DFT results

VFeIrPt in Pmmm, No. 47 by r²SCAN (remark: doubtful) → density of states within about 0.4 eV of the Fermi level 0.540 states/eV per atom, spin polarisation near the Fermi level -63.53 %, largest spin moment on one atom 3.107 μB
Mn2FePtNi4 in P-1, No. 2 by r²SCAN (remark: doubtful: it relaxed to a cell whose proportions differ from the given one's by over 8%) → density of states within about 0.4 eV of the Fermi level 0.546 states/eV per atom, spin polarisation near the Fermi level -44.94 %, largest spin moment on one atom 3.773 μB, energy of mixing from Fe3PtNi4 and Mn3PtNi4 in the C2/m structure 5.918 meV/atom
Sc3Pd2NiSn3 in P-62m, neutral Sc interstitial, 27-atom cell by r2SCAN+SOC → density of states within about 0.4 eV of the Fermi level 0.445 states/eV per atom
TiCu2 in Cmcm, No. 63, (010) surface plane, 9.0 Å film by GGA-PBEsol → density of states within about 0.4 eV of the Fermi level 0.693 states/eV per atom
ScTi2Ir9 in P4/mmm, No. 123, neutral Ir vacancy defect (site 1 of 4), 48-atom cell by r²SCAN → density of states within about 0.4 eV of the Fermi level 0.817 states/eV per atom
HfZr4Zn3 in P4/mmm, No. 123, Ta substitutional on Zr (next to 4 Hf, 4 Zn and 4 Zr), 1 in 16 by N12 (remark: doubtful: the cell may not be fully relaxed) → density of states within about 0.4 eV of the Fermi level 0.845 states/eV per atom
rhombohedral perovskite LaCuO3, Ra substitutional on La, 12.5% Ra by r2SCAN+SOC (remark: doubtful) → density of states within about 0.4 eV of the Fermi level 0.222 states/eV per atom
Nb11Mo in Cmmm, No. 65 by r2SCAN+D3(BJ)-ATM → density of states within about 0.4 eV of the Fermi level 1.280 states/eV per atom